Compound; Space group; Theory; Result
V2MnNi9; P4/mmm; r²SCAN; "average atomic basin volume of vanadium from Bader analysis 9.0 Å3; average atomic basin volume of manganese from Bader analysis 10.2 Å3; average atomic basin volume of nickel from Bader analysis 11.5 Å3"
hexagonal Mn3Ta2Ge; P63/mmc; r²SCAN; "L* value 79; redness (a*) 0.00; CIELAB yellow-blue coordinate b* 2; chroma in the CIE L*a*b* colour space 2"
Y2In3Sn; Pmm2; r²SCAN; "interband ε_2 at 0.5 eV 71; interband ε_2 at 0.75 eV 65; interband ε_2 at 1 eV 53; interband ε_2 at 1.25 eV 43; interband ε_2 at 1.5 eV 35; interband ε_2 at 2 eV 25"
orthorhombic AlInMnS4; Imma; r²SCAN; "Al–S nearest-neighbor distance 2.28 Å; Mn–S nearest-neighbor distance 2.57 Å; In–S nearest-neighbor distance 2.60 Å"
tetragonal CrBaSe2; P4/nmm; r2SCAN+rVV10; electronic density of states at the Fermi level N(E_F) 0.058 per eV per atom
tetragonal Nb5RaO8; P4/m; r²SCAN; theoretical E_g^SOC 0.00 eV
Li3PaNp2Te6; C2/m; r2SCAN+rVV10; mean atomic volume 29.5 Å^3/atom
Fe2NiPt3; Cmmm; r²SCAN; "maximum ρλ over the transport axes 13.0 ×10⁻¹⁶ Ω m²; transport spin polarization P_t 71 %"
tetragonal Na2Cs3I3Br2; I4/mmm; r2SCAN+rVV10 shifted to the HSE06 gap; "energy at which direct absorption first reaches 1 per micrometre 4.88 eV; theoretical absorption threshold measured from the band-gap energy 0.24 eV; energy at which direct absorption first reaches 10 per micrometre 5.62 eV; absorption coefficient at 589 nm from direct transitions 0.00 per μm; η_max of an ideal 0.5 μm thick solar cell (direct transitions only) 0.0 %"
sodalite-type Al6Sr4O12Te; -; r²SCAN; modulus of hydrostatic compression 87.5 GPa
monoclinic HgScY; P21/m; r²SCAN; mean atomic volume 25.4 Å^3/atom
tetragonal ordered Zr0.5Ti0.5Mn; P4/mmm; r²SCAN; "bare intraband plasma frequency ħω_p 5.40 eV; lowest principal unscreened plasma frequency 5.21 eV; lowest plasmon frequency 16.62 eV; plasmonic quality factor −ε_1/ε_2 at 633 nm 0.03; solar energy absorption of an opaque layer 43 %; T_vis of a 10 nm film 36 %"